1. alpha-GeSe, 2D sheet, 1 ML: rev-vdW-DF2 average nearest-neighbor distance 2.542 angstrom, separation of the outermost nuclei along the surface normal 2.588 angstrom, cell length a 3.958 angstrom, cell parameter along the b axis 4.243 angstrom
2. Mn2Sb (100) surface (space group P4/nmm), 3.9 Å thick film: GGA-PBEsol (remark: not the ground state) average nearest-neighbor distance 2.629 angstrom, geometric slab thickness excluding atomic radii 2.900 angstrom, shortest interatomic contact 2.609 angstrom
3. chalcopyrite SnBeAs2 (110) surface, 15.8 Å thick film: r²SCAN average nearest-neighbor distance 2.343 angstrom, geometric slab thickness excluding atomic radii 14.46 angstrom, shortest interatomic contact 2.213 angstrom
4. Bi2ZnCdK2 (11-20) surface (space group P-6m2), 9.6 Å thick film: GGA-PBEsol average nearest-neighbor distance 2.940 angstrom, geometric slab thickness excluding atomic radii 8.152 angstrom, shortest interatomic contact 2.571 angstrom